DFT results

crystal, space group, system, functional, computed bandgap [eV]
Ni₂Ti₂N₃F₃, R3, ε_biax = -1% in the (0001) plane, PBE, 0.26